formula & symmetry & functional & result \\
\hline
Li2SrZnF6 & R3 & r2SCAN+SOC & SOC-induced valence-band spin splitting 2 meV; conduction-band spin splitting 0.00 meV \\
BFeRh2 & Pnma & r2SCAN & Vzz(Fe) -1.31 ×10²¹ V/m²; asymmetry parameter of the electric field gradient at Fe 0.12; Vzz(Rh) -2.25 ×10²¹ V/m²; asymmetry parameter of the electric field gradient at Rh 0.80; Vzz(B) 0.21 ×10²¹ V/m²; asymmetry parameter of the electric field gradient at B 0.91 \\
YBi2F11 & Ibam & r2SCAN & average atomic basin volume of yttrium from Bader analysis 12.0 Å³; average atomic basin volume of bismuth from Bader analysis 13.9 Å³; average atomic basin volume of fluorine from Bader analysis 15.2 Å³ \\
Pt2Ru3V4 & C2/m & r2SCAN & ħω_p 3.91 eV; RMS Fermi velocity 3.36 ×10⁵ m/s; product of resistivity and mean free path 11.8 ×10⁻¹⁶ Ω m²; smallest principal plasma frequency 3.56 eV; max. plasma freq. 4.36 eV; resistivity–mean free path product along the best axis 9.53 ×10⁻¹⁶ Ω m² \\